Calculated properties

With HSE12s, we obtain for Ca3MoO6 (R-3) a bulk modulus of 121 GPa.
Calculations on TiMoGe4 (Cmmm) with LAK yield a formation energy of -0.07 eV/atom.
With r2SCAN+D4, we obtain for BiSSbSeTe (Cm) (ε_biax = -1% in the (100) plane) an energy relative to the unstrained cell of 1.442 meV/atom and a mean in-plane stress, positive in tension of -0.796 GPa.
Calculations on Ge2MgO5 (Cmcm) with r2SCAN yield a mean electronic relative permittivity of 3.521 and a long-wavelength refractive index (mean over directions) of 1.877.
With PBEsol, we obtain for MoNi3Al2 (P4/mmm) a volume of 12.0 Å³/atom.
With PBEsol, we obtain for Cs2SSe3Sn2Sr (Cm) a transverse speed of sound in a polycrystal of 1.516 km/s and an elastic Debye temperature of 156.7 K.
With BLYP, we obtain for BNTi2 (Cmcm) (applied [100]–[010] shear of +1.5%) a density of states within about 0.2 eV of the Fermi level of 0.373 states/eV per atom.
Calculations on RhCuAl2 (P4/mmm) with PBEsol yield a formation energy of -0.66 eV/atom.
With PBEsol, we obtain for CuMgZn2 (I-4m2) a resistivity times mean free path, ρλ (mean over directions) of 9.115 10⁻¹⁶ Ω m², a resistivity times mean free path, ρλ (in the basal plane) of 9.646 10⁻¹⁶ Ω m², a resistivity times mean free path, ρλ (along c) of 8.210 10⁻¹⁶ Ω m², a Poisson's ratio (Hill average) of 0.391, a longitudinal speed of sound in a polycrystal of 4.195 km/s and a transverse speed of sound in a polycrystal of 1.776 km/s.
Calculations on Au2Cu2S4Ti (I-42m) with PBEsol yield a calculated smallest direct gap of 0.900 eV.
Calculations on Zr2NbIr2 (Immm) with optPBE-vdW yield a volume of 19.5 Å³/atom.
Calculations on C2N2NiSSe (Cm) with LDA yield a magnetic moment of 0.29 μB/atom.
With PET-OMAD-S (machine-learned potential), we obtain for MgHg2Cd2S5 (Imm2) a formation energy of -0.61 eV/atom.
Calculations on cubic F6MnZr (Fm-3m) (ε_biax = +0.5% in the (001) plane) with r2SCAN yield a volume of 17.6 Å³/atom.
With HSE06, we obtain for ordered Ga0.25Al0.75As0.5P0.25Sb0.25 (Pm) (ε_biax = -0.5% in the (001) plane) a calculated band gap of 0.94 eV.
Calculations on wurtzite GaP (ε_biax = +1.5% in the (11-20) plane) with LDA yield an energy relative to the unstrained cell of 5.325 meV/atom and a mean in-plane stress, positive in tension of 2.820 GPa.